At the optB88-vdW level, Cd replacing Al (Cd_Al) (site 1 of 5) in tetragonal MgLa2Al7 (P-4m2) (substitution level 1/28) shows a density of states N(E) averaged over approximately E_F ± 0.4 eV of 0.430 states/eV per atom.

According to DFT (PBEsol), monoclinic Ni2Zr3Ge4 (C2/m) has a density of states N(E) averaged over approximately E_F ± 0.4 eV of 0.498 states/eV per atom.

According to r2SCAN meta-GGA, Ni replacing Pd (Ni_Pd) in orthorhombic Pd2B (Pnnm) (12.5% Ni-doped) has a density of states N(E) averaged over approximately E_F ± 0.4 eV of 0.272 states/eV per atom.

According to BEEF-vdW, Cd replacing Cu (Cd_Cu) in tetragonal Hf3Co2Cu (P4/mmm) (substitution level 1/4) has a density of states N(E) averaged over approximately E_F ± 0.4 eV of 0.906 states/eV per atom, a degree of spin polarisation around E_F of 6.22 %, a cell spin magnetic moment of 5.35 μB and a maximum spin magnetic moment on a single atom of 1.066 μB.

At the DFT (PBEsol) level, Bi replacing Ba (Bi_Ba) (site 2 of 2) in 9R-BaRuO3 (substitution level 1/6) shows a density of states N(E) averaged over approximately E_F ± 0.4 eV of 0.542 states/eV per atom.

According to HSE06 hybrid DFT, neutral Mg on the Ga site (Mg_Ga) (site 2 of 2) in monoclinic MgAg5Ga6 (C2/m) (supercell of 36 atoms) has a density of states N(E) averaged over approximately E_F ± 0.4 eV of 0.287 states/eV per atom.

At the r2SCAN meta-GGA level, Ta3NbNi2Si4 (Cm) shows a density of states N(E) averaged over approximately E_F ± 0.4 eV of 0.276 states/eV per atom, a VRH shear modulus G of 141.6 GPa, an aggregate Young's modulus Y (VRH) of 352.3 GPa, an alloy formation enthalpy from the Immm parent compounds Nb2NiSi2 and Ta2NiSi2 of -1.059 meV per atom, a ν (Hill average) of 0.243 and a longitudinal wave velocity of the polycrystalline aggregate of 6.374 km s⁻¹.

According to DFT-LDA, Se replacing Te (Se_Te) in trigonal Zr6AlTe2 (P31m) (substitution level 1/6) has a density of states N(E) averaged over approximately E_F ± 0.4 eV of 0.760 states/eV per atom.

According to OFR2, hexagonal BaGe2 (P6/mmm) (remark: doubtful) has a density of states N(E) averaged over approximately E_F ± 0.4 eV of 0.545 states/eV per atom.

According to r2SCAN+rVV10, Co replacing Fe (Co_Fe) in tetragonal LaCrFeP2 (I-4m2) (substitution level 1/5) (remark: doubtful) has a density of states N(E) averaged over approximately E_F ± 0.4 eV of 0.450 states/eV per atom, a degree of spin polarisation around E_F of -6.15 %, a cell spin magnetic moment of 17.21 μB and a maximum spin magnetic moment on a single atom of 2.107 μB.

According to DFT-LDA, a neutral Zr vacancy (site 1 of 2) in YZr3N4 (Cmmm) (32-atom cell) has a density of states N(E) averaged over approximately E_F ± 0.4 eV of 0.232 states/eV per atom.

According to BEEF-vdW, monoclinic Hf3MoFe8 (Cm) has a density of states N(E) averaged over approximately E_F ± 0.4 eV of 1.135 states/eV per atom, a degree of spin polarisation around E_F of -8.28 % and a maximum spin magnetic moment on a single atom of 1.730 μB.

At the HISS level, a neutral Ga vacancy defect (Vac_Ga) in hexagonal Ti2Pd2InGa (P-6m2) (supercell of 36 atoms) shows a density of states N(E) averaged over approximately E_F ± 0.4 eV of 0.490 states/eV per atom.

At the r2SCAN meta-GGA level, a neutral Zr vacancy defect (Vac_Zr) (8-fold site) in hexagonal Zr5Sn3S (P6_3/mcm) (supercell of 36 atoms) shows a density of states N(E) averaged over approximately E_F ± 0.4 eV of 0.548 states/eV per atom.

According to DFT (PBEsol), Ga replacing Zn (Ga_Zn) in tetragonal VIr2Zn (P4/mmm) (substitution level 1/8) has a density of states N(E) averaged over approximately E_F ± 0.4 eV of 0.722 states/eV per atom.

According to r2SCAN+SOC, monoclinic La4InGe (P2_1/m) has a density of states N(E) averaged over approximately E_F ± 0.4 eV of 1.027 states/eV per atom.

At the HSEsol level, Pb replacing Ta (Pb_Ta) in tetragonal Ta4N5 (I4/m) (substitution level 1/16) shows a density of states N(E) averaged over approximately E_F ± 0.4 eV of 0.158 states/eV per atom.

At the r2SCAN+rVV10 level, Ti3Nb3Al10 (Cmmm) shows a density of states N(E) averaged over approximately E_F ± 0.4 eV of 0.484 states/eV per atom.

According to DFT (PBEsol), Au replacing Fe (Au_Fe) in CsCl-type FeAl (substitution level 1/16) has a density of states N(E) averaged over approximately E_F ± 0.4 eV of 1.041 states/eV per atom, a degree of spin polarisation around E_F of -53.45 %, a cell spin magnetic moment of 8.871 μB and a maximum spin magnetic moment on a single atom of 0.826 μB.

According to r2SCAN+SOC, Sb replacing Sn (Sb_Sn) in cubic Rh3Sn (Pm-3m) (substitution level 1/8) has a density of states N(E) averaged over approximately E_F ± 0.4 eV of 0.977 states/eV per atom.

At the MS-PBEl level, Rh replacing Pt (Rh_Pt) in A15 Nb3Pt (Pm-3n) (substitution level 1/8) shows a density of states N(E) averaged over approximately E_F ± 0.4 eV of 1.062 states/eV per atom.

At the HSE06 hybrid DFT level, a neutral Zn vacancy defect (Vac_Zn) in tetragonal Sr2AgZn (P4/mmm) (supercell of 32 atoms) shows a density of states N(E) averaged over approximately E_F ± 0.4 eV of 0.672 states/eV per atom.

According to r2SCAN+SOC, a neutral Ba vacancy defect (Vac_Ba) in tetragonal Ba2SrInO (P4/mmm) (supercell of 40 atoms) has a density of states N(E) averaged over approximately E_F ± 0.4 eV of 0.643 states/eV per atom.

According to HSE06 hybrid DFT, Au replacing Pt (Au_Pt) in tetragonal TiIrPt2 (P4/mmm) (substitution level 1/16) has a density of states N(E) averaged over approximately E_F ± 0.4 eV of 0.394 states/eV per atom.

At the DFT (PBEsol) level, tetragonal Pt8Si (I4/mmm) shows a density of states N(E) averaged over approximately E_F ± 0.4 eV of 0.892 states/eV per atom.

At the r2SCAN+SOC level, Li replacing Ag (Li_Ag) in hexagonal AgIn (P6/mmm) (substitution level 1/18) shows a density of states N(E) averaged over approximately E_F ± 0.4 eV of 0.344 states/eV per atom.

At the DFT (PBEsol) level, Ag replacing Cu (Ag_Cu) (site 3 of 3) in orthorhombic Ca2Cu4AlGe3 (C222) (substitution level 1/12) shows a density of states N(E) averaged over approximately E_F ± 0.4 eV of 0.387 states/eV per atom.

According to BEEF-vdW, tetragonal ScAlGe (I4/mmm) has a density of states N(E) averaged over approximately E_F ± 0.4 eV of 0.405 states/eV per atom.

At the r2SCAN+rVV10 level, a neutral S vacancy defect (Vac_S) (next to 1 Ta and 2 Zr) in orthorhombic ZrTa2MoS8 (Pmm2) (supercell of 24 atoms) (remark: doubtful: the cells may be in different spin or electronic states, so their differences needn't come from the stated change) shows a density of states N(E) averaged over approximately E_F ± 0.4 eV of 0.387 states/eV per atom.

At the r2SCAN+rVV10 level, monoclinic PtTaNbTe6 (Cm) shows a density of states N(E) averaged over approximately E_F ± 0.4 eV of 0.269 states/eV per atom, a VRH shear modulus G of 15.77 GPa, an aggregate Young's modulus Y (VRH) of 40.82 GPa, an alloy formation enthalpy from the C2/m parent compounds PtNb2Te6 and PtTa2Te6 of -0.057 meV per atom and a ν (Hill average) of 0.294.

At the MGGAC level, Pt replacing Rh (Pt_Rh) in cubic MgRh2In (Fm-3m) (substitution level 1/16) shows a density of states N(E) averaged over approximately E_F ± 0.4 eV of 0.296 states/eV per atom.

According to MS-B86bl, hexagonal Rh3Co7 (P-6m2) has a density of states N(E) averaged over approximately E_F ± 0.4 eV of 0.970 states/eV per atom, a degree of spin polarisation around E_F of -32.19 % and a maximum spin magnetic moment on a single atom of 1.910 μB.